Q: What does r²SCAN+D3(BJ) give for WNb3Se7Te (P3m1) (+1.5% biaxial strain in the (0001) plane)?
A: The volume is 22.9 Å³ per atom.

Q: What does DFT-PBE give for Ga2AlP2Sb (P3m1)?
A: The volume is 23.7 Å³ per atom.

Task: estimate the PET-OMat-S (machine-learned potential) result for In4GaSb5 (R3m) (at 3 GPa).
Answer: volume 32.9 Å³ per atom

Q: What does optB88-vdW give for InSbSTe2 (R3m)?
A: The elastic constant C11 is 38.68 GPa, the elastic constant C12 is 54.99 GPa, the elastic constant C13 is 17.19 GPa, the elastic constant C33 is 33.22 GPa and the elastic constant C44 is -0.04 GPa.

Q: What does DFT-PBEsol give for cubic zirconium(IV) oxide?
A: The density is 6.341 g/cm³, the mean distance to the nearest neighbour is 2.188 Å, the lattice constant a is 5.054 Å and the mean distance from the Zr site to its 8 nearest neighbours is 2.188 Å.
Experimentally, ZrO2 (Fm-3m) has a density of 5.89 g/cm³ (cubic, single crystal) and a = 5.124 Å (cubic).

Task: estimate the DFT-PBE result for ferroelectric LiTaO3 (R3c) (+1.5% uniaxial strain along [11-20]).
Answer: mean electron effective mass 0.93 electron masses

Task: estimate the HSEsol result for cubic BaTiO3 (Pm-3m).
Answer: calculated band gap 3.10 eV
Experiment gives it a band gap of 3.41 eV (thermal gap from high-temperature equilibrium conductivity (above 600 C), conductivity minimum vs PO2).

Q: What does DFT-r2SCAN give for BaSr2Ti3O9 (P-3m1) (+2.25% biaxial strain in the (0001) plane) (remark: doubtful: the result may have an error that comes from the set-up or the analysis)?
A: The hole mass (harmonic mean over directions) is 1.257 m_e.